| compound | case | functional | remark | result |
|---|---|---|---|---|
| solution-phase equilibrium [InCl₂(H₂O)₄]⁺ ⇄ [InCl₂(OH)(H₂O)₃] + H⁺ (solvent: water) | - | PBE0-D3(BJ)/SMD//B3LYP-D4 with no outer waters and a literature proton hydration energy | the same calculation in ωB97M-V/SMD missed its lab check; the method's mean absolute error on like measurements is 4.1 log units | −log K_a at 25 °C 5.8 |
| amorphous In-Ga-Zn oxide (In:Ga:Zn = 3:1:2) | O atom (bonded to 2 In, 1 Ga and 1 Zn at 1.90 to 2.15 Å), defect-free, quenched sample 3 | r2SCAN with semicore states | such values missed their lab check; a learned potential made the glass | NQCC C_Q for ¹⁷O 1.35 MHz |
| CH₃Br/MoSi₂(101̄1) (hexagonal phase, Si termination) | - | rev-vdW-DF2 | this method missed its lab check on binding energies | adsorption Gibbs free energy ΔG_ads(T, p) at T = 200 °C and p = 10 Pa, harmonic approximation 0.64 eV; adsorption Gibbs free energy ΔG_ads(T, p) at T = 300 °C and p = 10 Pa, harmonic approximation 0.84 eV; adsorption Gibbs free energy ΔG_ads(T, p) at T = 400 °C and p = 10 Pa, harmonic approximation 1.04 eV |
| amorphous SiO₂ with a methylated surface, used as a model of SiOCH, having 2.8 Si-CH₃ and 1.4 OH per square nanometer | reaction [C4H11NSi]H* + RuO4 → [C4H11NSi]ORuO2(OH)* at a full inhibitor layer of bis(dimethylamino)dimethylsilane (bound by SiMe2(NMe2)2 + H* → SiC4H12N* + C2H7N; 0.7 per nm²), in-plane cell area 1.45 nm² | HSE06-D3(BJ)//r2SCAN+rVV10 | not checked against measurements; its electronic state is in doubt; one patch of a glass that a learned potential made; the slab may have a lower form | transition-state level, with the zero of energy at the separated reactants -0.25 eV; activation barrier from the adsorbed state 0.23 eV |
| Si | vanadium at an interstitial site, charge 0, spin 5/2, about Td symmetry, nucleus: Si with 4 Si at 2.31 to 2.41 Å and 1 V at 2.49 Å, 2.49 Å from the atom with the most spin, mean of 4 alike | HSE06 | the ground state is unsure; the isotropic part lacks core polarization | smallest-magnitude principal value of the ²⁹Si hyperfine tensor 5.48 MHz; median-magnitude eigenvalue of A(²⁹Si) 5.48 MHz; largest-magnitude principal value of the ²⁹Si hyperfine tensor 8.34 MHz |
| amorphous In-Ga oxide (In:Ga = 3:1) | O atom (neighbours In at 2.07 Å (which has 6 O), In at 2.10 Å (6 O), In at 2.10 Å (5 O); 2.62 Å from the defect) at interstitial H (charge -1; as H on metal; nearest metals In at 1.8 Å, In at 2.1 Å, In at 3.1 Å, In at 3.5 Å and In at 3.7 Å) | LAK on r2SCAN geometries | such values missed their lab check; a learned potential made the glass; usually not the lowest form at this charge | NQCC C_Q for ¹⁷O 5.43 MHz; asymmetry parameter η of the electric field gradient tensor 0.24 |
| reaction star-C4* → CCC* + C* on Al-terminated θ-CuAl2(001) | star-C4: three bare carbon atoms around a fourth | harmonic transition-state theory on optB88-vdW//rev-vdW-DF2 | the same calculation in rev-vdW-DF2 missed its lab check on barriers; the surface itself rearranges | base-10 logarithm of the forward reaction rate constant in s⁻¹ at 200 °C 7.4; base-10 logarithm of the forward reaction rate constant in s⁻¹ at 300 °C 8.4; base-10 logarithm of the forward reaction rate constant in s⁻¹ at 400 °C 9.1; lg(k_rev/s⁻¹) at 300 °C, site-normalised, unit coverages -1.3 |
| GaEt3 adsorbed on fluorinated wurtzite ZnO(10-10), with 11.9 F per nm² | associative (non-dissociative) adsorption at 0.75 nm⁻² | r2SCAN+rVV10 | partly dissociated, with a bond stretched by over 18%; the surface is metastable, as it has a lower form; at best metastable, as a reacted form is lower in r2SCAN+rVV10; a bond of the surface opens | shortest adsorbate–surface C–Zn distance 2.00 Å; shortest adsorbate–surface Ga–F distance 1.98 Å; largest Δr(Ga–C) upon adsorption 0.474 Å |